Calculations on Pb₄AtI₇ (space group Cm, #8) with LDA yield a m_e* of 0.26 mₑ.

With r2SCAN, we obtain for Pb₅S₂SeTe₂ (space group I4mm, #107) a m_e* of 0.98 mₑ.

Calculations on As₃SeS₂Cl₃ (space group P1, #1) (P1 ordering, 53% unlike pairs) with HSE06+D3(BJ) yield a m_e* of 0.44 mₑ.

Calculations on C₂₄H₂₀Si (space group P-42₁c, #114) with r2SCAN+D3(BJ)-ATM yield a m_e* of 1.83 mₑ.

Calculations on GaAlS₃ (space group Pmm2, #25) with r2SCAN yield a m_e* of 0.34 mₑ.

Calculations on Na2YSbTe4 (space group P2/m) with vdW-DF-C09 yield a m_e* of 0.18 mₑ.

With r2SCAN+rVV10, we obtain for Ga₃Al₃S₆TeSe₂ (space group Cm, #8) (biaxial ε_∥ = +1%, (001) plane) (remark: doubtful) a m_e* of 0.28 mₑ.

With HSE12, we obtain for RbICl₂ (space group P6₃/mmc, #194) a m_e* of 0.88 mₑ.

Calculations on HgCN₂ (space group P2₁/c, #14) (pressure: 2 GPa) with rev-vdW-DF2 yield a m_e* of 1.12 mₑ.

Calculations on C₁₄H₁₂Cl₆Si₂ (space group P-1, #2) (biaxial ε_∥ = +1%, (001) plane) with r2SCAN+D3(BJ) (remark: doubtful) yield a m_e* of 2.39 mₑ.

With LDA, we obtain for C₃H₉In (space group P4₂/n, #86) (pressure: 1.5 GPa) a m_e* of 0.84 mₑ.

Calculations on Hg₅Mg₂S₅Se₂ (space group Cm, #8) with r2SCAN yield a m_e* of 0.07 mₑ.